compound, symmetry, case, functional, remark, result
a-SiO2 (4.1 OH/nm²), -, "reaction O-H* + Ge2H6 → O-GeH2(GeH3)* + H2, surface cell area 1.45 nm², p = 10 Pa", transition-state theory on HSE06-D3(BJ)//r2SCAN+rVV10, not checked against measurements; one patch of a glass that a learned potential made; the slab has a lower form, log10 of the rate coefficient for desorption of the gaseous product in s⁻¹ at 250 °C 12.5
rutile TiO2, P42/mnm, "Cu on Ti's site, charge -1, spin 1, about D2h symmetry, nucleus: Ti with 6 O at 1.92 to 2.00 Å, 3.54 Å from the atom with the most spin, mean of 4 alike", PBEsol on HSE06 geometries, hardly checked against measurements for such a metal, A_iso(⁴⁷Ti) -0.14 MHz; A_dip(⁴⁷Ti) (A∥ = A_iso + 2A_dip) -0.30 MHz
V_N near the SiO2/GaN interface on the polar faces of GaN, -, "5.9 Å into the GaN from interface 2, the N face, (000-1), of GaN against SiO2, at a site bonded to 4 Ga, Fermi level at the VBM of GaN, against N2 molecules", DFT-HSE06, one site in one model; not converged with the cell's size; an unsure charge correction; not checked against measurements, formation energy (q = +3) -0.04 eV
SiCl4 adsorbed at the bare (110) facet of GaAs, -, "molecular adsorption, coverage 0.74 nm⁻²", RPBE-D3//r2SCAN+rVV10, "the same calculation in r2SCAN+rVV10 missed its lab check; at best metastable, as a reacted form is lower in r2SCAN+rVV10", "adsorption energy, negative when adsorption is favourable -0.40 eV"
2H-MoS2, P63/mmc, interstitial Mg, r2SCAN+rVV10, a lower state may be missing, "number of unpaired spins in charge state +2 0.0; number of unpaired spins in charge state +1 1; number of unpaired spins in charge state 0 0.0; m_loc(Mg), q = +1, PAW-sphere projection 0.04 Bohr magnetons"
the aqueous equilibrium [Ta(C3H2O4)(OH)3(H2O)] + C3H4O4 ⇌ [Ta(C3H2O4)(C3H3O4)(OH)2(H2O)] + H2O, -, "ligand, in any protonation state: malonate", r2SCAN-D4/SMD//B3LYP-D4 with no outer waters, "not checked against measurements, and ωB97M-V/SMD's mean absolute error on binding constants is 8.1 log units", log K value for the reaction at 25 °C -2.8
clean C54-TiSi2(001), -, "C atom (in C8H21N2Si; bonded to N and 3 C; one of 2 alike) of reacted SiH2(NHtBu)2 (split into C8H21N2Si (on Si and Ti) and H (on Si)), surface coverage 0.64 nm⁻²", RPBE ΔSCF on r2SCAN+rVV10 geometries, "its lab check passed, but had no case like this; the thin slab distorts; the surface is metastable, as it has a lower form; other products may be lower; the hole is probably overscreened in this small cell", "C 1s BE (vs. E_F, one-point calibration to experiment) 286.78 eV"
the gas-phase dissociative ionization e⁻ + SbH2(SiMe3) → SbH(SiMe3) + H⁺ + 2 e⁻, -, -, ωB97M-V//ωB97X-D3(BJ), not checked against measurements, thermodynamic threshold energy at 0 K 16.22 eV
"metal–ferroelectric–metal stack (P4mm PbTiO3 (001) film, IrAl (001) electrodes with Ir termination, short-circuited)", -, "t_FE = 17 cation layers, TiO2-terminated, IrAl (CsCl type) strained to the FE lattice, sharp interfaces, single domain", PBEsol with a finer k-mesh on r2SCAN+rVV10 geometries, "the same calculation in HSE06 missed its lab check; the electrode is strained by up to 8.3%; carriers spilled into the film in r2SCAN+rVV10, so barriers and fields reflect a pinned band edge, not the interface", Schottky barrier for electrons Φ_Bn (P away from the contact) 0.55 eV; Schottky barrier for electrons Φ_Bn (P toward the contact) -0.18 eV; hole barrier height for polarization directed away from the interface 1.10 eV; Schottky barrier for holes Φ_Bp (P toward the contact) 1.84 eV
dissociative ionization of gaseous Si2H5(NiPr2) to SiH2(NiPr2)⁺ + SiH3 + 2e⁻ by electron impact, -, parent molecule: (diisopropylamino)disilane, B2GP-PLYP-D3(BJ)//ωB97X-D3(BJ), not checked against measurements, thermodynamic threshold energy at 0 K 8.99 eV
4H-silicon carbide, -, "boron-carbon pair (B_{Si}–C_{i}), 4H polytype, charge 0, spin 1/2, on the hexagonal site of Si, about Cs symmetry, nucleus: Si with 4 C at 1.86 to 1.89 Å, 2.65 Å from the atom with the most spin, mean of 2 alike", r2SCAN on HSE06 geometries, -, net unpaired spin inside the atomic Voronoi polyhedron 0.031 electrons
amorphous Al2O3 with 7.2 F atoms/nm², -, "C atom (bonded to O and 2 C; one of 2 alike) of intact adsorbed acetylacetone (enol), surface coverage 0.90 nm⁻²", r2SCAN+rVV10, "one small patch, and a learned potential made the glass; the surface is metastable, as it has a lower form", r(C-O) 1.28 Å; minimum C–C bond length 1.40 Å; longest C–C bond length 1.49 Å; height z (z = 0 at the top heavy atom of the adsorbate-free surface) 0.8 Å